Calculated properties

| compound | symmetry | method | result | experimental value |
|---|---|---|---|---|
| PbS | Fm-3m | dielectric-dependent hybrid r²SCAN | computed Eg (with SOC) 0.53 eV | band gap = 0.4 eV (galena) |
| PtAl(100) deposited on barium carbonate (101) | - | r²SCAN+rVV10 | shortest distance across the interface 1.87 Å; interface dipole barrier 2.08 eV | - |
| strontium metaniobate (010)/silicon carbide (110) (F-43m) | - | r²SCAN+rVV10 with HSE06 band edges | valence band lineup (SrNb2O6 measured from SiC) -2.32 eV; conduction band lineup (SrNb2O6 measured from SiC) -0.03 eV | - |
| CuZn(110) on an yttrium phosphate (100) substrate | - | r²SCAN+rVV10 with HSE06 band edges | Schottky barrier to the conduction band 3.55 eV | - |
| Ir(111) on Pt2Si(101) (ThH2 structure) | - | r²SCAN+rVV10 | W_sep 3.22 J/m²; work of adhesion (limited to the metal's work of cohesion) 3.22 J/m²; contact angle (CA) 84 deg; equilibrium interfacial distance d0 2.17 Å | - |
| tantalum diboride (10-11) deposited on rhombohedral gallium oxide (0001) | - | r²SCAN+rVV10 | shortest distance across the interface 2.08 Å; interface dipole barrier -0.25 eV | - |
| P63/mmc AuSn(10-11) on Pm-3m SrHg(110) | - | r²SCAN+rVV10 | W_sep 1.79 J/m²; shortest distance across the interface 2.67 Å; Φ(AuSn) − Φ(SrHg) 1.69 eV | - |
| R-3m PdCoO2(01-12) on Im-3m Mo(110) | - | r²SCAN+rVV10 | W_sep 3.69 J/m²; shortest distance across the interface 1.99 Å; Φ(PdCoO2) − Φ(Mo) 0.33 eV | - |